DFT results

formula; space group; method; result; measured
SnRhNb half-Heusler; -; r²SCAN; "density ρ 8.91 g/cm³; formation energy with respect to competing phases -171 meV per atom; crystal binding energy relative to isolated atoms 5.62 eV per atom"; density = 9.06 g/cm³ (AgAsMg type, powder, X-ray density)
Li2SiF6; P42/mnm; r²SCAN; "density ρ 3.04 g/cm³; formation energy with respect to competing phases -76 meV per atom; crystal binding energy relative to isolated atoms 4.84 eV per atom"; Li2SiF6 (hexagonal, P321): density = 2.8 g/cm³
chalcopyrite silver aluminum sulfide; -; r²SCAN; "density ρ 3.90 g/cm³; formation energy with respect to competing phases -81 meV per atom; crystal binding energy relative to isolated atoms 4.00 eV per atom"; density = 3.94 g/cm³ (chalcopyrite)
Be2Pt3La; P6/mmm; r²SCAN; "density ρ 13.14 g/cm³; formation energy with respect to competing phases -39 meV per atom; crystal binding energy relative to isolated atoms 5.78 eV per atom; electronic density of states at the Fermi level N(E_F) 0.30 per eV per atom"; -
MgCs3H5; P4/mmm; r²SCAN; "density ρ 3.53 g/cm³; formation energy with respect to competing phases 14 meV per atom; crystal binding energy relative to isolated atoms 2.02 eV per atom"; -
GaCa6SbO2; Fm-3m; r²SCAN; "density ρ 3.54 g/cm³; formation energy with respect to competing phases -7 meV per atom; crystal binding energy relative to isolated atoms 4.11 eV per atom; electronic density of states at the Fermi level N(E_F) 0.02 per eV per atom"; -
InNi2Y3; Amm2; r²SCAN; "density ρ 6.12 g/cm³; formation energy with respect to competing phases 34 meV per atom; crystal binding energy relative to isolated atoms 4.46 eV per atom; electronic density of states at the Fermi level N(E_F) 0.55 per eV per atom"; -
MoTi4C3N2; R-3m; r²SCAN; "density ρ 5.90 g/cm³; formation energy with respect to competing phases 48 meV per atom; crystal binding energy relative to isolated atoms 6.88 eV per atom; electronic density of states at the Fermi level N(E_F) 0.30 per eV per atom"; -
Na2Pt2O3; I41/amd; r²SCAN; "density ρ 7.52 g/cm³; crystal binding energy relative to isolated atoms 4.00 eV per atom"; -
LaRh; Pm-3m; r2SCAN+rVV10; "density ρ 8.90 g/cm³; formation energy with respect to competing phases 129 meV per atom; crystal binding energy relative to isolated atoms 5.67 eV per atom; electronic density of states at the Fermi level N(E_F) 0.63 per eV per atom"; -
KAs2F7; P21/c; r2SCAN+rVV10; "density ρ 3.48 g/cm³; formation energy with respect to competing phases -3 meV per atom; crystal binding energy relative to isolated atoms 3.82 eV per atom"; -
In8Ac3La3Ba2; Pm-3m; r2SCAN+rVV10; "density ρ 7.11 g/cm³; crystal binding energy relative to isolated atoms 3.66 eV per atom; electronic density of states at the Fermi level N(E_F) 0.791 per eV per atom"; -
rucklidgeite (Bi2PbTe4); -; r2SCAN+rVV10; "density ρ 7.78 g/cm³; formation energy with respect to competing phases -2 meV per atom; crystal binding energy relative to isolated atoms 2.94 eV per atom"; density = 7.92 g/cm³ (trigonal)
NdMg2; Fd-3m; r²SCAN; "density ρ 3.92 g/cm³; formation energy with respect to competing phases 8 meV per atom; electronic density of states at the Fermi level N(E_F) 0.94 per eV per atom"; -
MgNaSbO4; P1; r²SCAN; "density ρ 4.17 g/cm³; formation energy with respect to competing phases 49 meV per atom; crystal binding energy relative to isolated atoms 4.47 eV per atom"; -
InPtMg; P-62m; r²SCAN; "density ρ 9.69 g/cm³; formation energy with respect to competing phases 33 meV per atom; crystal binding energy relative to isolated atoms 3.91 eV per atom; electronic density of states at the Fermi level N(E_F) 0.36 per eV per atom"; -
PtPdF6; R-3; r²SCAN; "density ρ 6.59 g/cm³; formation energy with respect to competing phases -95 meV per atom; crystal binding energy relative to isolated atoms 3.41 eV per atom"; -
MoO5P; P4/n; r²SCAN; "density ρ 4.18 g/cm³; formation energy with respect to competing phases 12 meV per atom; crystal binding energy relative to isolated atoms 5.55 eV per atom"; density = 4.06 g/cm³ (single crystal, directly measured density)
SnRu; P6/mmm; r²SCAN; "density ρ 9.24 g/cm³; formation energy with respect to competing phases 120 meV per atom; crystal binding energy relative to isolated atoms 4.78 eV per atom; electronic density of states at the Fermi level N(E_F) 0.72 per eV per atom"; -
Nb8AsSe; P21/m; r²SCAN; "density ρ 8.18 g/cm³; formation energy with respect to competing phases 36 meV per atom; crystal binding energy relative to isolated atoms 6.04 eV per atom; electronic density of states at the Fermi level N(E_F) 0.67 per eV per atom"; -
LiRbO; Pnma; r²SCAN; "density ρ 3.56 g/cm³; formation energy with respect to competing phases 0 meV per atom; crystal binding energy relative to isolated atoms 3.24 eV per atom"; -
Ni4MgYb; F-43m; r2SCAN+rVV10; "density ρ 8.82 g/cm³; formation energy with respect to competing phases -24 meV per atom; crystal binding energy relative to isolated atoms 4.21 eV per atom; electronic density of states at the Fermi level N(E_F) 1.14 per eV per atom"; -
NbNaB2O6; Cc; r²SCAN; "density ρ 2.88 g/cm³; crystal binding energy relative to isolated atoms 6.33 eV per atom"; -
Cs2Sn2O3; I213; r2SCAN+rVV10; "density ρ 5.18 g/cm³; formation energy with respect to competing phases -47 meV per atom; crystal binding energy relative to isolated atoms 4.06 eV per atom"; Cs2Sn2O3 (orthorhombic, Pnma): density = 4.84 g/cm³